Compound & Space group & Case & Method & Density of states within about 0.2 eV of the Fermi level [states/eV per atom] \\
\hline
Pt$_8$Ge & I4/mmm, tetragonal & (110) face, slab thickness = 11.7 Å & r²SCAN & 1.065 \\
Au$_3$In$_2$Bi$_2$ & C2/m, monoclinic & (110) face, slab thickness = 8.1 Å & HSE & 0.390 \\
La$_3$Cu$_4$P$_4$O$_2$ & I4/mmm, tetragonal & (101) face, slab thickness = 3.9 Å & r²SCAN & 0.232 \\
TiPdAu & I4mm, tetragonal & (110) face, slab thickness = 9.4 Å & HSE & 0.454 \\